First-principles data

Calculations on interstitial Ga in wurtzite GaN (space group P63mc) (in its lowest form at each charge) with r2SCAN meta-GGA (remark: not checked against measurements) yield a lowest principal value of the force dipole tensor at defect charge q = +2, Fermi level at the top of the valence band (positive when it dilates the crystal) of 22.4 eV, an elastic dipole tensor, middle principal component, q = +2, E$_{F}$ at VBM, positive if the defect expands the lattice of 22.4 eV and a maximum principal elastic dipole, charge +2, E$_{F}$ − E$_{VBM}$ = 0 (positive for expansion) of 24.0 eV. With r2SCAN meta-GGA, we obtain for interstitial C next to interstitial O in 4H-SiC (space group P63mc) (in its lowest form at each charge) (remark: not checked against measurements) a lowest principal elastic dipole moment at charge 0 (positive sign: defect expands the lattice) of 10.0 eV, a P$_{2}$ (q = 0), elastic dipole tensor eigenvalue with P$_{1}$ ≤ P$_{2}$ ≤ P$_{3}$ (positive for expansion) of 16.9 eV and a largest eigenvalue of the defect force-dipole tensor at charge 0 (positive when the defect expands the lattice) of 50.4 eV. With HSE06 hybrid DFT, we obtain for the N$_{O}$–V$_{O}$ center in monoclinic HfO$_{2}$ (space group P2$_{1}$/c) (charge-state-specific ground-state geometry) (remark: not checked against measurements) a lowest principal value of the force dipole tensor at defect charge q = -1, Fermi level at the top of the valence band (positive when it dilates the crystal) of -1.5 eV, an elastic dipole tensor, middle principal component, q = -1, E$_{F}$ at VBM, positive if the defect expands the lattice of -1.0 eV and a maximum principal elastic dipole, charge -1, E$_{F}$ − E$_{VBM}$ = 0 (positive for expansion) of 4.5 eV. Calculations on the C$_{O}$–H$_{i}$ center in alpha-Al$_{2}$O$_{3}$ (charge-state-specific ground-state geometry) with DD-r2SCAN (remark: not checked against measurements) yield a lowest principal value of the force dipole tensor at defect charge q = +1, Fermi level at the top of the valence band (positive when it dilates the crystal) of 3.6 eV, an elastic dipole tensor, middle principal component, q = +1, E$_{F}$ at VBM, positive if the defect expands the lattice of 8.4 eV and a maximum principal elastic dipole, charge +1, E$_{F}$ − E$_{VBM}$ = 0 (positive for expansion) of 24.5 eV. With r2SCAN meta-GGA, we obtain for the Mg$_{Ga}$–H$_{i}$ center in β-Ga$_{2}$O$_{3}$ (space group C2/m) (charge-state-specific ground-state geometry) (remark: not checked against measurements) a lowest principal elastic dipole moment at charge 0 (positive sign: defect expands the lattice) of 1.1 eV, a P$_{2}$ (q = 0), elastic dipole tensor eigenvalue with P$_{1}$ ≤ P$_{2}$ ≤ P$_{3}$ (positive for expansion) of 5.1 eV and a largest eigenvalue of the defect force-dipole tensor at charge 0 (positive when the defect expands the lattice) of 7.6 eV. With r2SCAN meta-GGA, we obtain for H$_{i}$ in AlN (charge-state-specific ground-state geometry) (remark: not checked against measurements) a lowest principal value of the force dipole tensor at defect charge q = +1, Fermi level at the top of the valence band (positive when it dilates the crystal) of 3.5 eV, an elastic dipole tensor, middle principal component, q = +1, E$_{F}$ at VBM, positive if the defect expands the lattice of 3.5 eV and a maximum principal elastic dipole, charge +1, E$_{F}$ − E$_{VBM}$ = 0 (positive for expansion) of 13.5 eV. With HSE06 hybrid DFT, we obtain for Fe$_{Si}$ in Si (charge-state-specific ground-state geometry) (remark: the spin is unsure) a lowest principal elastic dipole moment at charge 0 (positive sign: defect expands the lattice) of -4.2 eV, a P$_{2}$ (q = 0), elastic dipole tensor eigenvalue with P$_{1}$ ≤ P$_{2}$ ≤ P$_{3}$ (positive for expansion) of 4.1 eV and a largest eigenvalue of the defect force-dipole tensor at charge 0 (positive when the defect expands the lattice) of 4.4 eV. With HSEsol, we obtain for B on Si's site next to a vacancy of O in HfSiO4 (space group I41/amd) (in its lowest form at each charge) (remark: the supercell may bias an open shell's anisotropy; not checked against measurements) a lowest principal value of the force dipole tensor at defect charge q = +2, Fermi level at the top of the valence band (positive when it dilates the crystal) of -8.6 eV, an elastic dipole tensor, middle principal component, q = +2, E$_{F}$ at VBM, positive if the defect expands the lattice of -4.4 eV and a maximum principal elastic dipole, charge +2, E$_{F}$ − E$_{VBM}$ = 0 (positive for expansion) of 4.5 eV. With r2SCAN meta-GGA, we obtain for the Li$_{Zn}$–F$_{i}$ center in InGaZnO$_{4}$ (space group P2/m) (cation-ordered phase, lowest-total-energy configuration at each defect charge) (remark: the pair may not be bound; not checked against measurements) a lowest principal value of the force dipole tensor at defect charge q = -2, Fermi level at the top of the valence band (positive when it dilates the crystal) of -2.5 eV, an elastic dipole tensor, middle principal component, q = -2, E$_{F}$ at VBM, positive if the defect expands the lattice of 8.8 eV and a maximum principal elastic dipole, charge -2, E$_{F}$ − E$_{VBM}$ = 0 (positive for expansion) of 13.2 eV. Calculations on the As$_{P}$–V$_{P}$ center in InP (lowest-energy state along the hop path) with r2SCAN meta-GGA (remark: a rival form or path lies close; this method missed its lab check) yield a lowest principal value of the force dipole tensor at defect charge q = +1, Fermi level at the top of the valence band (positive when it dilates the crystal) of -6.1 eV, an elastic dipole tensor, middle principal component, q = +1, E$_{F}$ at VBM, positive if the defect expands the lattice of 0.3 eV and a maximum principal elastic dipole, charge +1, E$_{F}$ − E$_{VBM}$ = 0 (positive for expansion) of 1.7 eV. Calculations on C$_{O}$ in ZnO (charge-state-specific ground-state geometry) with HSE06 hybrid DFT (remark: not checked against measurements) yield a lowest principal value of the force dipole tensor at defect charge q = -1, Fermi level at the top of the valence band (positive when it dilates the crystal) of 0.1 eV, an elastic dipole tensor, middle principal component, q = -1, E$_{F}$ at VBM, positive if the defect expands the lattice of 4.0 eV and a maximum principal elastic dipole, charge -1, E$_{F}$ − E$_{VBM}$ = 0 (positive for expansion) of 4.1 eV. Calculations on As on Si's site next to F on O's site in α-quartz SiO2 (space group P3221) (in its lowest form at each charge) with DD-r2SCAN (remark: the pair may not be bound; not checked against measurements) yield a lowest principal value of the force dipole tensor at defect charge q = +2, Fermi level at the top of the valence band (positive when it dilates the crystal) of -9.6 eV, an elastic dipole tensor, middle principal component, q = +2, E$_{F}$ at VBM, positive if the defect expands the lattice of -2.3 eV and a maximum principal elastic dipole, charge +2, E$_{F}$ − E$_{VBM}$ = 0 (positive for expansion) of 0.8 eV. With GGA-PBEsol, we obtain for Co$_{i}$ in anatase TiO$_{2}$ (space group I4$_{1}$/amd) (lowest-energy state along the hop path) (remark: a rival form or path lies close; the supercell may bias an open shell's anisotropy; not checked against measurements) a lowest principal value of the force dipole tensor at defect charge q = +3, Fermi level at the top of the valence band (positive when it dilates the crystal) of 10.5 eV, an elastic dipole tensor, middle principal component, q = +3, E$_{F}$ at VBM, positive if the defect expands the lattice of 13.4 eV and a maximum principal elastic dipole, charge +3, E$_{F}$ − E$_{VBM}$ = 0 (positive for expansion) of 14.5 eV. Calculations on Bi$_{In}$ in bixbyite In$_{2}$O$_{3}$ (space group Ia-3) (charge-state-specific ground-state geometry) with HSE06 hybrid DFT (remark: not checked against measurements) yield a lowest principal value of the force dipole tensor at defect charge q = +2, Fermi level at the top of the valence band (positive when it dilates the crystal) of 3.3 eV, an elastic dipole tensor, middle principal component, q = +2, E$_{F}$ at VBM, positive if the defect expands the lattice of 3.3 eV and a maximum principal elastic dipole, charge +2, E$_{F}$ − E$_{VBM}$ = 0 (positive for expansion) of 6.9 eV. With HSE06 hybrid DFT, we obtain for Au$_{i}$ in beta-Si$_{3}$N$_{4}$ (lowest-energy state along the hop path) (remark: not checked against measurements) a lowest principal value of the force dipole tensor at defect charge q = +1, Fermi level at the top of the valence band (positive when it dilates the crystal) of 3.7 eV, an elastic dipole tensor, middle principal component, q = +1, E$_{F}$ at VBM, positive if the defect expands the lattice of 9.2 eV and a maximum principal elastic dipole, charge +1, E$_{F}$ − E$_{VBM}$ = 0 (positive for expansion) of 9.2 eV. With HSE06 hybrid DFT, we obtain for the Sn$_{Zr}$–V$_{Zr}$ center in monoclinic ZrO$_{2}$ (space group P2$_{1}$/c) (lowest-energy state along the hop path) (remark: a rival form or path lies close; not checked against measurements) a lowest principal value of the force dipole tensor at defect charge q = -4, Fermi level at the top of the valence band (positive when it dilates the crystal) of 0.2 eV, an elastic dipole tensor, middle principal component, q = -4, E$_{F}$ at VBM, positive if the defect expands the lattice of 7.7 eV and a maximum principal elastic dipole, charge -4, E$_{F}$ − E$_{VBM}$ = 0 (positive for expansion) of 21.5 eV. With HSE06 hybrid DFT, we obtain for Ag$_{i}$ in hexagonal La$_{2}$O$_{3}$ (space group P-3m1) (lowest-energy state along the hop path) (remark: not checked against measurements) a lowest principal value of the force dipole tensor at defect charge q = +1, Fermi level at the top of the valence band (positive when it dilates the crystal) of 8.9 eV, an elastic dipole tensor, middle principal component, q = +1, E$_{F}$ at VBM, positive if the defect expands the lattice of 8.9 eV and a maximum principal elastic dipole, charge +1, E$_{F}$ − E$_{VBM}$ = 0 (positive for expansion) of 9.5 eV. With HSE06 hybrid DFT, we obtain for a vacancy of C next to interstitial H in C (space group Fd-3m) (in its lowest form at each charge) a lowest principal value of the force dipole tensor at defect charge q = -1, Fermi level at the top of the valence band (positive when it dilates the crystal) of 3.1 eV, an elastic dipole tensor, middle principal component, q = -1, E$_{F}$ at VBM, positive if the defect expands the lattice of 3.1 eV and a maximum principal elastic dipole, charge -1, E$_{F}$ − E$_{VBM}$ = 0 (positive for expansion) of 12.1 eV. With RPBE, we obtain for Mg$_{Al}$ in theta-CuAl$_{2}$ (space group I4/mcm) (remark: not checked against measurements) an algebraically smallest eigenvalue of P$_{ij}$, the elastic dipole tensor (positive if the crystal expands) of 2.0 eV, a second-largest principal component of the elastic dipole tensor (positive if the defect expands the lattice) of 2.3 eV and a highest principal component of the elastic dipole tensor, P$_{max}$ (positive for expansion of the host) of 3.5 eV. With DD-r2SCAN, we obtain for H$_{i}$ in cubic CaF$_{2}$ (charge-state-specific ground-state geometry) (remark: not checked against measurements) a lowest principal value of the force dipole tensor at defect charge q = +1, Fermi level at the top of the valence band (positive when it dilates the crystal) of 1.1 eV, an elastic dipole tensor, middle principal component, q = +1, E$_{F}$ at VBM, positive if the defect expands the lattice of 1.9 eV and a maximum principal elastic dipole, charge +1, E$_{F}$ − E$_{VBM}$ = 0 (positive for expansion) of 7.9 eV. With GGA-PBEsol, we obtain for Zn$_{i}$ in ordered Hf$_{0.5}$Zr$_{0.5}$O$_{2}$ (space group Pc) (atomically ordered alloy, minimum-energy site along the migration pathway) (remark: a rival form or path lies close; not checked against measurements) a lowest principal value of the force dipole tensor at defect charge q = +2, Fermi level at the top of the valence band (positive when it dilates the crystal) of 10.7 eV, an elastic dipole tensor, middle principal component, q = +2, E$_{F}$ at VBM, positive if the defect expands the lattice of 11.7 eV and a maximum principal elastic dipole, charge +2, E$_{F}$ − E$_{VBM}$ = 0 (positive for expansion) of 22.3 eV. Calculations on Hg on Mg's site in MgO (space group Fm-3m) (in its lowest form at each charge) with HSE06 hybrid DFT (remark: the supercell may bias an open shell's anisotropy; not checked against measurements) yield a lowest principal value of the force dipole tensor at defect charge q = +1, Fermi level at the top of the valence band (positive when it dilates the crystal) of 8.9 eV, an elastic dipole tensor, middle principal component, q = +1, E$_{F}$ at VBM, positive if the defect expands the lattice of 8.9 eV and a maximum principal elastic dipole, charge +1, E$_{F}$ − E$_{VBM}$ = 0 (positive for expansion) of 15.6 eV.